Simulation summary

Crystal & Symmetry & Method & Remark & E_mix (ref. BaGaAlS4 and BaGaAlSe4, both P4/nbm) [meV/atom] \\
\hline
orthorhombic BaGaAlSeS3 & Aem2, #39 & PBEsol+D3 & doubtful: it includes the strain energy of another functional's geometry & 4.772 \\